Computed values

With hybrid DFT (HSE06), we obtain for Bi2TeS2 (Pnma) a calculated smallest valence-to-conduction band separation at the same k-point of 1.05 eV.
Calculations on KBO₂ (R3̄c) with hybrid DFT (HSE06) yield a calculated smallest valence-to-conduction band separation at the same k-point of 5.98 eV.